DFT results

FePtCuNi2 (Cm), R3m order with 40% unlike pairs by r2SCAN (remark: doubtful: it includes the strain energy of another functional's geometry) -> energy per atom referenced to the Pm-ordered phase with 47% unlike pairs -24.08 meV atom⁻¹